Within GGA-PBE, a (100)-oriented Ag2CuSn surface [Pmmn] (film 9.4 angstroms in thickness) is found to have an average nearest-neighbor distance of 2.834 angstrom, an extent of the slab's atomic coordinates along the surface normal of 7.221 angstrom and a smallest interatomic separation of 2.748 angstrom. A sheet of Sb3GaSe4Te2 [Cm] (1 layer) was studied in LDA (remark: doubtful: it includes the strain energy of another functional's geometry), where its enthalpy of formation equals -0.2 eV/atom. The (11-20) surface of RbAsF6 [R-3] (11.4 Å film) was studied in GGA-PBEsol, where its surface energy equals 0.1 J/m². Within GGA-PBEsol, a (001)-oriented PtCu2Al2 surface [C2/m] (film 13.4 angstroms in thickness) is found to have an electron work function of 3.9 eV. Ni5AuZn6 [Pmmm] was studied in GGA-PBE, where its DOS near E_F (about ±0.4 eV) equals 0.352 states/eV per atom. Within HSE06, a (100)-oriented In2GaSb3 surface [I-4m2] (film 6.9 angstroms in thickness) is found to have an ionization potential of 4.9 eV. K4Ta2Sb2O11N [P4mm] (middle pair) was studied in B3LYP (remark: doubtful), where its theoretical maximum gap around the Fermi energy equals 1.948 eV. Within WC, the point defect Ge_{Al} in In2AlAsSb2 [Cm] (on 1 of 5 sublattice sites) (remark: doubtful: it includes the strain energy of another functional's geometry) is found to have a substitutional energy of 1.1 eV. A sheet of MgCaCl4 [P2/m] (2 layers) was studied in PBE+D3(BJ), where its average nearest-neighbor distance equals 2.554 angstrom, its z_max − z_min of the atomic positions equals 8.686 angstrom and its average interlayer spacing equals 5.840 angstrom. Within GGA-PBEsol, a (11-20)-oriented RhCu surface [P-6m2] (film 8.0 angstroms in thickness) is found to have a DOS near E_F (about ±0.2 eV) of 1.350 states/eV per atom and a maximum local spin moment of 0.000 μB. Within BLYP, a freestanding sheet of ordered InBr0.75Cl0.25 (remark: doubtful) is found to have an ionization potential of 4.9 eV. Within optB86b-vdW, a freestanding sheet of PbFCl-type bismuth oxide bromide (thickness of 2 layers) is found to have a theoretical smallest valence-to-conduction band gap at the same k-point of 2.590 eV. Experiment gives bulk BiOBr (P4/nmm) a smallest direct gap of 3.0 eV (293 K, optical absorption).